{"compound": "bare a-Al2O3", "system": "etch step *AlBr2 + HBr(g) → *AlBr2-Br + H (on 1 Br) (HBr splitting its H-Br bond; once the site has reacted with 2 HBr), site Al initially bonded to O (1.70 Å), O (1.78 Å), O (1.83 Å) and Br (2.29 Å), 1.11 nm² cell", "method": "r²SCAN+rVV10", "remark": "one patch of a glass that a learned potential made; the path only exchanges a proton, and ends with the molecule whole; the reference surface relaxed to a lower form; the site starts with other ligands than the equation's", "Al-Br distance at the transition state (a bond that the reaction forms) [Å]": 2.93, "bromine–hydrogen separation in the transition state for the bond that breaks [Å]": 1.62}